DFT results

fourth transition state in the aqueous cleavage of the B-N bond of B(NH2)2-NHB(NH2)2 (a cluster model of boron nitride) by HF2⁻, 3 further explicit waters, etchant at 1 mol/L, associative path; at this point: B-N breaks by B3LYP-D4/C-PCM -> distance between the central B and the leaving N 2.226 Å, imag. freq. (abs. value) 214 cm-1